First-principles data

Formula & Case & Theory & Remark & Result \\
\hline
layered hexagonal (held flat) GaN with Mg on 16.7% of the cation sites and Ge on 16.7% of the cation sites & stress-free, one quasi-random Ga32Mg8Ge8N48 cell & r2SCAN+rVV10 & - & effective number of nearest neighbors of N 3.8; average bond distance of N to its bonded neighbors 1.963 Å \\
HCN(a) → CH(a) + N(a) on the Al-terminated (100) face of NiAl & - & rev-vdW-DF2 & not checked against measurements & ΔE of reaction with adsorbates at infinite separation -0.78 eV \\
elementary step SiH3Cl* → SiH2Cl* + H* on the Si termination of tetragonal WSi2(112) at 8.0 nm⁻² Cl precoverage & simulation cell of 1.24 nm² in the surface plane & harmonic transition-state theory on RPBE//rev-vdW-DF2 & the layer has a lower arrangement that the search missed; the surface itself rearranges; the layer rearranges into a higher form than its reference, and a lower one may exist; may include a further rebuilding of the surface & common logarithm of the reaction probability per surface collision from the gas phase at 300 °C, layer blocking not included -24.8 \\
(0001)-oriented wurtzite-phase ZnO, surface-hydroxylated to 5.6 bridging OH groups/nm² & F atom (bonded to Zn of the surface) of reacted ClF3 (split into ClF2 (on O and Zn) and F (on Zn)), at a coverage of 0.92/nm² & r2SCAN on r2SCAN+rVV10 geometries & the slab has an unscreened polarization field; other products may be lower & F Bader charge (ground state) -0.79 e; final-state Bader charge of F, including the core-hole charge -0.05 e; Bader electron gain ΔN of the adsorbate in response to core ionization (overestimates the transferred charge) 0.25 \\